Calculated properties

r2SCAN on r2SCAN+rVV10 geometries gives the reaction Si-O + H2 → Si-H + H-O of one molecule with one Si-O bond in borosilicate glass with an atomic ratio B:Si = 4:15 (modeled as Si30B8O72) (for one representative 1.63 Å Si–O bond, attacked Si coordinated by 4 O, leaving O by 2 Si, Si–O–Si angle 124°) (remark: barely checked against measurements; the glass is a bond-switching model; probably about 0.2 eV too low, to judge by coupled cluster on molecules) a saddle-point energy (isolated molecule + pristine glass taken as zero) of 2.77 eV and an energy barrier relative to the most stable pre-reaction complex at the bond of 2.80 eV.
RPBE//rev-vdW-DF2 predicts that the elementary step H2O* + * → OH* + H* on Rh(100) (remark: not checked against measurements) has a reaction energy at infinite separation of the adsorbed species of -0.12 eV.
HISS gives an ordinary Si-Si bond with an additional fluorine atom close to the interface between SiO2 and fully relaxed Si0.5Ge0.5(001) (Si0.5Ge0.5 side of interface 2, d = 0.7 Å) (remark: one site in one model; the passivant doesn't stay bonded at the defect; the same calculation in HSE06 missed its lab check) an ε(+1/-1) − E_VBM, Si0.5Ge0.5 of 0.65 eV.
r²SCAN gives a Zn atom (bonded to 4 O; 3.09 Å from the defect) at interstitial H (charge +1; as a hydroxyl; nearest metals Zn at 2.4 Å, Zn at 2.4 Å, Zn at 2.5 Å, In at 2.8 Å and Ga at 2.8 Å) in amorphous In-Ga-Zn oxide (In:Ga:Zn = 1:3:6) (remark: such values missed their lab check; a learned potential made the glass; includes a lasting rearrangement of the glass) a C_Q(⁶⁷Zn) of -16.4 MHz and an asymmetry ηQ of the quadrupole coupling tensor of 0.29.
LDA gives AlN (wurtzite), O content 6.25% of anion sites, compensating cation vacancies 2.08% of cation sites ((0001) film at -3% biaxial strain, Al47N45O3 cell, uniform polarization reversal through the layered hexagonal structure) a half the switched polarization along c of 147.2 μC cm⁻².
PBEsol on rescaled r2SCAN geometries gives the complex of substitutional Ru_Ir with off-centre O_Ir in cubic Ir [Fm-3m, cubic] (108-site supercell, pair separation 4.56 Å, lattice-site separation 3.85 Å, no common host neighbors, O coordinated by 3 Ir) (remark: the same calculation in r2SCAN missed its lab check on indium's pairs in Cu and Ag; may include binding to the vacancy beside O) an E_bind (> 0 attractive, < 0 repulsive) of -0.026 eV.
RPBE predicts that Ge dangling bond back-bonded to two Ge and one O near the HfO2/Ge(001) interface (0.4 Å into the Ge from interface 2, the lower (001) face of Ge against HfO2, total charge 0, reaction: among the atoms of Ge-H + HF, a step that breaks Ge-H, O-Hf, Hf-O, O-H and Hf-F and forms Ge-F, Hf-O and H-H) (remark: one path at one site in one model; an end point may not be fully relaxed; may include a change elsewhere in the stack; not checked against measurements) has an energy of the final configuration relative to an isolated uncharged passivated centre and one HF molecule in vacuum of 0.58 eV.
LAK on r2SCAN geometries gives an In atom (with a share of the trapped electrons; neighbours O at 2.16, 2.20, 2.24, 2.32 and 2.55 Å; nearest metal In at 2.94 Å; 1.67 Å from the defect) at an O vacancy with one H 2.4 Å away (charge -1; as H on metal; the missing O was bonded to 1 In, 1 Ga and 2 Zn; the metals nearest to the vacant site are In at 1.7 Å, In at 1.9 Å, Ga at 2.5 Å, In at 2.5 Å and In at 3.4 Å) in In-Ga-Zn oxide (amorphous, 3:2:1 metal atomic ratio) (remark: such values missed their lab check, which had only other elements; a learned potential made the glass; it may ionize in a larger cell; metals trap two of the electrons, and in HSE06 such forms are almost never as stable as charge +1) a ¹¹⁵In C_Q of 154 MHz and an asymmetry ηQ of the quadrupole coupling tensor of 0.73.
RPBE//rev-vdW-DF2 gives BH2OC(CF3)(CHC(CF3)(O))_ad → hfac_ad + BH2_ad at the ruthenium (0001) surface (hfac: hexafluoroacetylacetonate) (remark: a lower, chelated state may have been missed) an energy barrier for the surface reaction from the adsorbed initial state of 0.78 eV.
PBEsol gives Si-site W at the coincidence heterointerface of CoSi2(111) (Si termination) with TaN(0001) (WC prototype, N termination) (A = 0.86 nm² per solute, coincidence lattice of 7:12 surface meshes, azimuthal rotation 10.9°, TaN strained by -2.2% and -2.2%) (remark: the same calculation in r2SCAN missed its lab check; an idealized interface, with no sites tried inside the TaN; a lower structure may exist; the clean interface may be only metastable; the conductor would break within itself first; the fracture surfaces are metastable) a ΔW_sep per solute atom (Rice-Wang), solute on the TaN fracture surface, negative for embrittlement of 0.72 eV.
collision-limit rate theory on PW6B95-D3(BJ)//ωB97X-D3(BJ) gives the gas-phase proton-transfer reaction HfH3Cl + H2 → HfH4 + HCl (remark: the same calculation in ωB97M-V missed its lab check on rates; no saddle was found, and the real rate may be far lower) a log10 of an upper limit on the rate constant (cm³ molecule⁻¹ s⁻¹) at 100 °C in the high-pressure limit of -39.1, a log10 of an upper limit on the rate constant (cm³ molecule⁻¹ s⁻¹) at 200 °C in the high-pressure limit of -32.7, a log10 of an upper limit on the rate constant (cm³ molecule⁻¹ s⁻¹) at 300 °C in the high-pressure limit of -28.6 and a log10 of an upper limit on the rate constant (cm³ molecule⁻¹ s⁻¹) at 400 °C in the high-pressure limit of -25.6.
harmonic transition-state theory on r2SCAN+rVV10//rev-vdW-DF2 gives CH3CCHC(CH2)O(a) → CH2C(O)CHC(a) + CH3(a) at the Al-terminated Ni2Al3(10-11) surface (remark: the same calculation in rev-vdW-DF2 missed its lab check on barriers) a lg(k_fwd/s⁻¹) at 200 °C of 3.4, a lg(k_fwd/s⁻¹) at 300 °C of 5.2, a lg(k_fwd/s⁻¹) at 400 °C of 6.4 and a log10 of the reverse rate coefficient in s⁻¹ per surface site at 300 °C, for unit coverages of the reacting species of -4.8.
HSE06 gives Hg_C in cubic C [Fd-3m, cubic] (charge 0, spin 1, about C2v symmetry, nucleus: Hg with 4 C at 1.91 to 1.96 Å, part of the defect, 1.96 Å from the atom with the most spin) (remark: the isotropic part lacks core polarization) an A_iso(¹⁹⁹Hg) of -965 MHz and an anisotropic ¹⁹⁹Hg hyperfine constant b (A∥ = a + 2b) of -168 MHz.
PBEsol gives the band of the Al-O stretch of OH bonded to two Al (one mode per cell) at the reacting site after the step O-H* + O-SiMe2(NMe2)* → (O)2SiMe2* + HNMe2 (earlier: SiMe2(NMe2)2 binds at O-H and loses NMe2 as HNMe2) on hydroxylated α-Al2O3(0001), with 15.3 bridging OH per nm² (1.4 nm² cell) (remark: the product may have lower forms) an avg. bond length (stretching bonds) of 1.824 Å.
ωB97X-D3(BJ) predicts that the gas-phase ligand exchange Ti(CH3)2Cp2 + AlCl3 → Ti(CH3)Cp2Cl + Al(CH3)Cl2 has a Δ‡S at 298 K and 1 bar (singlet PES, referenced to separated reactants) of -190.8 J/(mol K) and a ZPE correction to the singlet barrier height measured from the isolated reactants of 8.0 kJ mol⁻¹.
HSE06 predicts that a near-interface V_C for SiO2 on polar-face 4H-SiC (model 3) (SiC side of interface 1 between Si-face 4H-SiC(0001) and SiO2, depth 6.4 Å, site with bonds to 4 Si) (remark: one site in one model) has a total spin moment in charge state -2 of 0.00 μB and a shortest Si-Si distance across the vacancy in charge state -2 of 2.45 Å.
DD-PBE0 on HSE06 geometries predicts that manganese on the yttrium site in cubic yttrium oxide [Ia3̄] (charge -1, spin 5/2, on the Y site with 6 O at a mean 2.28 Å, about S6 symmetry, nucleus: Mn with 6 O at 2.30 Å, part of the defect and with the most spin) (remark: not checked against measurements) has a ⁵⁵Mn NQCC (eQV_zz/h) of 29.4 MHz.
a mean-field microkinetic model on optB88-vdW//rev-vdW-DF2 (worse than guessing on published processes) gives thermal ALD of Mo on Mo(111) from Mo(N(CH3)2)4, then O2 (doses: 10 Pa for 2 s then 100 Pa for 10 s, with 5 s purges) (remark: this model missed its lab check; the growth of metal is probably false, as such processes give oxides; the model has no sink for the precursor's carbon, so any that stays limits growth; no sign that the precursor is stable; saturation is unsure, as dense layers rebuild the surface) an ALD window upper limit (scan range 50–400 °C) of 400 °C.
PBEsol on HSE06 geometries gives W on Hf's site in HfO2 [Pca21] (charge -2, spin 1, about C1 symmetry, nucleus: Hf with 7 O at 2.06 to 2.21 Å, 3.45 Å from the atom with the most spin) (remark: hardly checked against measurements for such a metal; this charge is never the stable one; the electron may be partly the host's own; the isotropic part lacks core polarization) a ¹⁷⁷Hf isotropic hyperfine parameter a_iso of 7.72 MHz and a dipolar ¹⁷⁷Hf hyperfine coupling constant T (A∥ = a_iso + 2T) of 0.23 MHz.
r²SCAN gives Lu-substituted Pbca HfO2 (antipolar orthorhombic), Lu/(all cations) = 6.25%, compensating O vacancy site fraction = 1.56% (coherent with the (111) plane of the polar phase at 0% biaxial strain, in its own most stable orientation, one SQS supercell (Hf30Lu2O63)) (remark: not checked against measurements) a smallest pseudocubic lattice constant of 5.022 Å, a bpc (apc ≤ bpc ≤ cpc) of 5.091 Å and a longest pseudocubic lattice parameter of 5.240 Å.
RPBE on r2SCAN geometries gives Sb_W in tetragonal WSi2 [I4/mmm, tetragonal] (chemical-potential range limited by precipitation of the pure elements or by vacancies forming spontaneously, without other compounds as competing phases) (remark: not checked against measurements; may not be converged with the cell's size) a Sb impurity formation energy in the W-rich limit, referenced to bulk Sb of 6.67 eV and a Sb impurity formation energy in the Si-rich limit, referenced to bulk Sb of 5.76 eV.
B2GP-PLYP-D3(BJ)//ωB97X-D3(BJ) gives gaseous Ni(CO)3(CNMe) (name: tricarbonyl(methyl isocyanide)nickel) (remark: not checked against measurements; the double hybrid and the other functionals disagree; spin-contaminated) an adiabatic electron affinity (anion is a weakly bound complex of fragments) of -0.55 eV.
rev-vdW-DF2 gives the band of the Si-O stretch of OH bonded to Si (mixed with the bend of OH bonded to Si; motion of the slab's own bonds; 6 modes per cell) at the reacting site after the step Hf-O-H* + TiCl4 → Hf-O-TiCl3* + HCl (earlier: HfCl4 binds at O-H and loses Cl as HCl, then H2O replaces the grafted group's Cl with OH, releasing HCl (three times)) on low-cristobalite SiO2(101) (single-silanol coverage: 4.9 nm⁻²) (lateral cell size 1.6 nm²) (remark: not checked against measurements; the product may have lower forms) a per-cell infrared absorption intensity for light polarized normal to the surface of 180 km/mol.
LAK with a full core hole on r2SCAN geometries gives an O atom (of a hydroxyl; neighbours In at 2.13 Å (which has 6 O), In at 2.13 Å (5 O); H at 0.972 Å; 0.97 Å from the defect) at interstitial H (charge +1; as a hydroxyl; nearest metals In at 2.6 Å, In at 2.7 Å, Zn at 2.8 Å, Zn at 3.0 Å and In at 3.1 Å) in amorphous InGaZnO4 of low density (5.53 g/cm³) (1 eV broadening, energy scale calibrated to ZnO's measured peak) (remark: such values missed their lab check; a learned potential made the glass) an O K-edge onset energy (σ = 0.25 Mb) of 533.64 eV, a centre of gravity of the oxygen K-edge X-ray absorption spectrum over 528–548 eV of 539.00 eV, an energy of the 1st of 2 peaks in the oxygen K-edge X-ray absorption spectrum of 535.3 eV and an E_peak (O K-edge XAS, 2nd of 2 peaks) of 538.6 eV.
DD-PBE0 on HSE06 geometries predicts that a vanadium-for-Si substitution neighboring interstitial C in 4H-SiC (4H polytype, charge +2, spin 1/2, on the quasi-cubic site of Si, about Cs symmetry, nucleus: Si with 4 C at 1.86 to 1.92 Å, 3.55 Å from the atom with the most spin, mean of 2 alike) (remark: the isotropic part lacks core polarization) has a Si-29 contact hyperfine constant of -57.5 MHz and an anisotropic ²⁹Si hyperfine constant b (A∥ = a + 2b) of -6.11 MHz.
optB86b-vdW on r2SCAN geometries gives vanadium diffusing by the vacancy mechanism in orthorhombic MoN [Pnma, orthorhombic] (Mo-site substitution plus Mo vacancy, b < c < a cell convention) (remark: not checked against measurements; the perfect host can distort, which makes this less sure; activation energies built on it missed their lab check) a migration barrier Em (∥ [010]) of 2.50 eV, an upper-bound migration barrier for diffusion in the (100) plane of 2.65 eV, an upper bound on the barrier to 3D long-range migration, Em of 3.09 eV and an energy of the highest solute–vacancy exchange transition state above the lowest-energy solute–vacancy pair of 2.36 eV.
HSE06+D3(BJ) predicts that an O vacancy with 2 N in place of 2 O beside it near the interface of amorphous Al2O3 on monolayer MoS2 (1.5 angstroms inside the Al2O3 (amorphous) from interface 1) (remark: one site in one model; its depth differs with its charge) has a total spin moment in charge state +3 of 1 μB and a highest Hirshfeld atomic spin density, on N, q = +3 of 0.66 μB.
PBE0-D3(BJ)/SMD//B3LYP-D4 with no outer waters gives the half-reaction [TiF3(OH)(H2O)2](aq) + H⁺(aq) + e⁻ ⇌ [TiF3(H2O)3](aq) (remark: the same calculation in ωB97M-V/SMD missed its lab check; the method's mean absolute error on like measurements is 0.38 V) a standard reduction potential vs. SHE of -0.24 V.
r2SCAN on HSE06 geometries predicts that Ir_Ga in alpha-GaN (charge -1, spin 3/2, about C3v symmetry, nucleus: N with 3 Ga at 1.90 to 1.91 Å and 1 Ir at 2.14 Å, 2.14 Å from the atom with the most spin, mean of 3 alike) (remark: in a test radical the isotropic part was over 25% off the all-electron value) has an isotropic part of the nitrogen-14 hyperfine tensor of 10.0 MHz and a dipolar hyperfine coupling T of ¹⁴N (A∥ = A_iso + 2T) of 1.49 MHz.
LAK on r2SCAN geometries gives GaP (F-43m) at a substitutional S doping level of 3.9×10²⁰ cm⁻³ (P-site dopant fraction x = 1.56%) (periodically repeated neutral dopants, lattice constants fixed at the undoped r2SCAN values, no SOC) (remark: not checked against measurements; the sampled k-points may miss some valleys) a Fermi energy above the conduction band edge for jellium doping of the pure host to the same electron density of 0.138 eV.
ωB97X-D3(BJ) gives the product adduct in the gas-phase ligand-exchange reaction of GaHF2 with SiH4 to give GaH2F and SiH3F (spin-zero state) a length of the Ga–F bond that is cleaved in the reaction of 2.19 Å, a MBO of the Ga–F bond that breaks in the reaction of 0.20, a length of the Si–H bond that is cleaved in the reaction of 4.07 Å, a MBO of the Si–H bond that breaks in the reaction of 0.00, a Ga–H distance (bond formed in the reaction) of 1.56 Å and a Mayer bond order (MBO) of the Ga–H bond created during the reaction of 0.96.
rev-vdW-DF2 gives SiH2I2 adsorbed on Si-terminated TaSi2(10-12) precovered with 7.9 Br per nm² (simulation cell of 1.53 nm² in the surface plane) (remark: this method missed its lab check on clean surfaces; the surface itself rearranges; an adsorbed state may be short-lived; it may split as it lands; the layer has a lower arrangement that the search missed; may include a further rebuilding of the surface; it binds differently on the clean surface) an E_ads − E_ads(clean surface), positive if weaker of 0.72 eV.